At the PBEsol level, CsSrCl3 in P4/mbm (remark: without LO-TO splitting) shows a highest-frequency Γ mode without LO–TO splitting of 237 cm⁻¹.

At the PET-OMat-S (machine-learned potential) level, orthorhombic SrLaAuSTe2 in Cmcm, No. 63 (remark: without LO-TO splitting) shows a highest-frequency Γ mode without LO–TO splitting of 227 cm⁻¹.

According to vdW-DF2, CsRbLi2S2 in P4mm (remark: without LO-TO splitting) has a highest-frequency Γ mode without LO–TO splitting of 368 cm⁻¹.

According to PET-OMat-S (machine-learned potential), monoclinic Ta2NbC2 in C2/c, No. 15 (remark: without LO-TO splitting) has a highest-frequency Γ mode without LO–TO splitting of 692 cm⁻¹.

According to PET-OMAD-S (machine-learned potential), trigonal Li2SnSTe2 in P3m1, No. 156 (remark: without LO-TO splitting) has a highest-frequency Γ mode without LO–TO splitting of 302 cm⁻¹.

At the SevenNet-0 (machine-learned potential) level, orthorhombic ZrSi2C3 in Imm2, No. 44 (fixed TiSi2C3 cell) (remark: without LO-TO splitting) shows a highest-frequency Γ mode without LO–TO splitting of 843 cm⁻¹.

According to PET-OMat-S (machine-learned potential), tetragonal BaCo2Sb2 in I4/mmm, No. 139 (remark: without LO-TO splitting) has a highest-frequency Γ mode without LO–TO splitting of 226 cm⁻¹.

According to r2SCAN, InAl2PAs2 in Imm2 (at 2 GPa) (remark: without LO-TO splitting) has a highest-frequency Γ mode without LO–TO splitting of 446 cm⁻¹.

At the rVV10 level, trigonal ordered SnS1.5Te0.5 in P-3m1, No. 164 (-0.5% isotropic strain within the (0001) plane) (remark: without LO-TO splitting) shows a highest-frequency Γ mode without LO–TO splitting of 281 cm⁻¹.

At the HSE06 level, rhombohedral ordered CdS0.2Se0.8 in R3m, No. 160 (remark: without LO-TO splitting) shows a highest-frequency Γ mode without LO–TO splitting of 277 cm⁻¹.

According to PET-OMAD-S (machine-learned potential), tetragonal Au3PS4 in I-42m, No. 121 (remark: without LO-TO splitting) has a highest-frequency Γ mode without LO–TO splitting of 427 cm⁻¹.

According to r2SCAN, tetragonal ZrTi2AgN in P4/mmm, No. 123 (remark: without LO-TO splitting) has a highest-frequency Γ mode without LO–TO splitting of 612 cm⁻¹.

According to r2SCAN, M'-YTaO4 (-1.5% isotropic strain within the (010) plane) (remark: without LO-TO splitting) has a highest-frequency Γ mode without LO–TO splitting of 830 cm⁻¹. As measured, unstrained YTaO4 (M' (modified monoclinic), P2/c) has a highest zone-centre phonon of 818 cm⁻¹ (powder, Raman-active modes only, Raman spectroscopy).

At the HISS level, NiAs-type NbS in P63/mmc (+1% uniaxial strain along [1-100]) (remark: without LO-TO splitting) shows a highest-frequency Γ mode without LO–TO splitting of 397 cm⁻¹.

At the SOGGA level, tetragonal Fr2CaH4 in I4/mmm, No. 139 (remark: without LO-TO splitting) shows a highest-frequency Γ mode without LO–TO splitting of 1053 cm⁻¹.

According to PBEsol, Fe5NiGa2 in I4/mmm (remark: without LO-TO splitting) has a highest-frequency Γ mode without LO–TO splitting of 310 cm⁻¹.